DFT results

According to dielectric-dependent r2SCAN hybrid on r2SCAN geometries, interstitial F at a vacancy Frank partial dislocation in Si in Fd-3m, #227 (Burgers vector 1/3⟨111⟩, line along ⟨110⟩, fault plane (111), core structure: 5/7 ring, with every atom fourfold, one defect per 15.4 Å of line) (remark: the same calculation in r2SCAN missed its lab check) has a binding energy to the dislocation (positive if they attract, charge +1) of 1.23 eV.

According to HSE06 on r2SCAN geometries, titanium on the silicon sublattice at the C-core 90° Shockley partial dislocation in CSi in F-43m, #216 (Burgers vector 1/6⟨112⟩, line along ⟨110⟩, glide plane (111), core structure: glide set, with the double-period reconstruction, one defect per 12.3 Å of line) (remark: the same calculation in r2SCAN missed its lab check in Si) has a binding energy to the dislocation (positive if they attract, charge 0) of 0.84 eV.